Simulation summary

## ZnCaO2 (Pmmn), biaxial ε∥ = -2.4%, (001) plane
DFT-PBEsol results
CBM effective mass: 0.31 m0

## Ga8N3As4Sb (P3m1)
MACE-MPA-0 (machine-learned potential) results
lowest Γ-point phonon frequency excluding acoustic modes (imaginary reported as negative): 26.39 1/cm

## CuSr2LiO4 (P4/mmm), in the LiSr2AgO4 lattice
DFT-PBEsol results
GH: 41.14 GPa
polycrystalline Young's modulus (Hill): 105.0 GPa
stiffness matrix element C11: 207.5 GPa
stiffness matrix element C12: 15.02 GPa
stiffness matrix element C13: 24.29 GPa
stiffness matrix element C33: 162.1 GPa

## Co3RbO6 (C2/m), +2% (010) biaxial strain, out-of-plane dimension fixed
DFT-HSE06 results
remark: doubtful: the run may have ended in a false, metastable or unconverged electronic or spin state
max. atomic spin moment ms: 1.052 μ_B

## RuY2LiO6 (P21/c), in the LiLa2RuO6 lattice
DFT-PBEsol results
remark: doubtful
CBM effective mass: 1.79 m0

## ZnMg2O3 (I4/mmm), biaxial ε∥ = -1%, (100) plane
DFT-PBEsol results
V/N: 9.3 Å^3/atom

## InOsHf2 (P4/mmm)
DFT-HSE06 results
V/N: 19.8 Å^3/atom

## TiZrBaO5 (C2/c), in the BaZrGeO5 lattice
DFT-PBEsol results
calculated VBM–CBM gap: 3.52 eV

## LaGe (F-43m)
DFT-r2SCAN results
density: 4.452 g/cm³
avg. NN distance rNN: 2.948 Å
lattice parameter a: 6.808 Å
d_min(La–any atom): 2.948 Å

## VAg2CuS3Se (Cm)
DFT-PBEsol results
V/N: 23.4 Å^3/atom

## Sc2Te2Se (Immm)
MACE-MPA-0 (machine-learned potential) results
remark: without LO-TO splitting
highest-frequency Γ mode without LO–TO splitting: 214 1/cm

## SnRb2Po2 (Ibam)
DFT-PBEsol results
hole effective mass mh* harmonically averaged over directions: 1.104 m0

## PtCo4Mo (F-43m)
WC results
DOS near EF (about ±0.2 eV): 1.513 states/eV per atom
electron spin polarization in an energy window around EF: -56.89 %
max. atomic spin moment ms: 0.772 μ_B

## MnOsSi2 (P21), at 12 GPa
DFT-PBEsol results
lattice parameter a: 4.534 Å
b: 4.568 Å
lattice constant c: 4.530 Å
density: 10.66 g/cm³
avg. NN distance rNN: 2.296 Å
shortest center-to-vertex distance in the Os coordination polyhedron: 2.351 Å

## SrBi2O4 (C2/m), at 1 GPa
HSE06+D3(BJ) results
calculated minimum direct band gap: 3.751 eV

## tetragonal triuranium silicide, biaxial ε∥ = +2.4%, (100) plane
rMS-RPBEl results
DOS near EF (about ±0.2 eV): 2.304 states/eV per atom

## SnZnCu2S2Se2 (Fmm2)
DFT (LDA) results
V/N: 20.9 Å^3/atom

## Cu2Ag (Cmcm)
DFT-PBEsol results
bulk modulus: 143 GPa

## ordered SrS0.8Se0.2 (C2/m)
MACE-MPA-0 (machine-learned potential) results
GH: 31.32 GPa
polycrystalline Young's modulus (Hill): 76.58 GPa
Poisson's ratio (Hill): 0.223
polycrystalline longitudinal sound velocity: 4.833 km/s
transverse wave speed cT in a polycrystalline solid: 2.887 km/s
Debye temperature ΘD from the average sound velocity: 311.4 K

## barium azide (BaN6) (P21/m)
DFT-r2SCAN results
V/N: 16.2 Å^3/atom

## SnZnRb2Te4 (I-42m)
DFT-HSE06 results
calculated minimum direct band gap: 1.924 eV
hole effective mass mh* harmonically averaged over directions: 0.681 m0

## BiSn3Cu4Ba2 (P-4m2), biaxial ε∥ = +1%, (100) plane
DFT-PBEsol results
calculated VBM–CBM gap: 0.00 eV

## RbBrF (I4/mmm)
SevenNet-l3i5 (machine-learned potential) results
remark: without LO-TO splitting
highest-frequency Γ mode without LO–TO splitting: 296 1/cm

## Co4MnTi (F-43m), biaxial ε∥ = +3%, (001) plane
MN15-L results
remark: doubtful
DOS near EF (about ±0.2 eV): 0.978 states/eV per atom
electron spin polarization in an energy window around EF: -56.17 %
max. atomic spin moment ms: 4.066 μ_B